Simulation summary

compound, case, theory, remark, "apparent barrier along the proposed path, referenced to the gas-phase reactant [eV]"
reaction AlI3* → AlI2* + I* on Al-terminated θ-CuAl2(001) precovered with 3.8 (Cp) per nm², 1.83 nm² cell, r2SCAN+rVV10//rev-vdW-DF2, "the same calculation in rev-vdW-DF2 missed its lab check on clean surfaces' barriers; the search may have missed a lower arrangement of the layer; no saddle, and the path may rise further", 0.40
reaction AlCl3* → AlCl2* + Cl* on Al-terminated γ-TiAl(110) precovered with 3.7 CH3CH(CH3)O per nm², 1.37 nm² cell, optB88-vdW//rev-vdW-DF2, "the same calculation in rev-vdW-DF2 missed its lab check on clean surfaces' barriers; the layer rearranges into a higher form than its reference, and a lower one may exist; the search may have missed a lower arrangement of the layer; any barrier to entering the layer is left out; no saddle, as the path falls straight to the products", -1.69